## TiCu4 (I4/m, #87), Mg on the Ti site, 1 in 6
r²SCAN+SOC results
remark: doubtful: it includes the strain energy of another functional's geometry
substitution energy: 0.0 eV

## CuAu-ordered copper indium sulfide, Ga on the In site, 1 in 8
SevenNet-0 (machine-learned potential) results
substitution energy: -0.3 eV

## iron trigallide (FeGa3) (P4_2/mnm, #136), Pt on the Fe site, 1 in 8
r2SCAN results
remark: doubtful
substitution energy: -1.1 eV

## Pt3Bi2Se2 (I213), Br substituting for Se, 1 in 8
PET-OMat-S (machine-learned potential) results
substitution energy: 0.7 eV

## RuPdP (F-43m, #216), Au on the Pd site, 1 in 8
PET-OMat-S (machine-learned potential) results
substitution energy: 1.4 eV

## Pt3Au (Cmmm), Ga substituting for Au, 1 in 8
PBEsol results
substitution energy: -2.0 eV

## TaS2 (R-3m), Sc substituting for Ta, 1 in 8
r²SCAN+D3(BJ) results
remark: doubtful: it includes the strain energy of another functional's geometry
substitution energy: -2.0 eV

## ZrTi3Ge3Si5 (P2, #3), Ga on the Ge site (next to 2 Ge, 7 Si, 3 Ti and 2 Zr), 1 in 9
r2SCAN results
substitution energy: 0.2 eV

## Ca4IrO6 (R-3c, #167), F on the O site, 1 in 24
LDA results
remark: doubtful: it includes the strain energy of another functional's geometry
substitution energy: -0.8 eV

## Ni2PO5 (Fddd, #70), C on the P site, 1 in 4
HSE06 results
remark: doubtful: the cells may be in different spin or electronic states, so their differences needn't come from the stated change
substitution energy: 6.7 eV

## TiNbWAl9 (Cm, #8), Hf on the Nb site, 1 in 5
PBEsol results
substitution energy: 0.2 eV

## BaIrCu (C2/m), Sr substituting for Ba, 1 in 12
r2SCAN results
substitution energy: -0.1 eV

## TiWNi2Si2 (P2_1/m, #11), Mn on the Ni site (site 2 of 2), 1 in 8
optB86b-vdW results
remark: doubtful: it includes the strain energy of another functional's geometry
substitution energy: 0.2 eV

## tetragonal Pt3Al (P4/mbm, #127), As on the Al site, 1 in 8
SG4 results
remark: doubtful: it includes the strain energy of another functional's geometry
substitution energy: 2.2 eV

## HfZr4C2N3 (I4mm, #107), Ta on the Zr site (site 3 of 4), 1 in 20
BEEF-vdW results
remark: doubtful: it includes the strain energy of another functional's geometry
substitution energy: 0.6 eV

## Hf2Zr2S5Te3, Cl substituting for S (site 3 of 5) in a sheet, 1 in 15
MACE-MPA-0 (machine-learned potential) results
substitution energy: -0.7 eV